DFT results

According to PBE0-D3(BJ)/SMD//B3LYP-D4, the aqueous-phase silicon–germanium bond oxidation of Si(OSiH$_{3}$)(GeH$_{3}$)$_{2}$-GeH$_{3}$ (a model cluster for SiGe covered by its native oxide) with H$_{2}$O$_{2}$ as the oxidant (3 further explicit waters, etchant at 1 mol/L, multistep oxidation) (remark: this method missed its lab check) has a Gibbs free energy of association of the separated reactants into the reactant complex at 25 °C of 28.1 kJ mol⁻¹, a Gibbs free energy change for forming the intermediate adduct from the separated reactants at 25 °C of 84.5 kJ mol⁻¹, a Gibbs energy of the second transition state relative to the separated reactants (Ge-O forms, Si-Ge breaks, O-O breaks and 2 H transfers, 25 °C) of 88.2 kJ/mol and a relative free energy of the product complex (PC) at 25 °C, with the sum of the isolated reactants set to zero of -404.4 kJ mol⁻¹.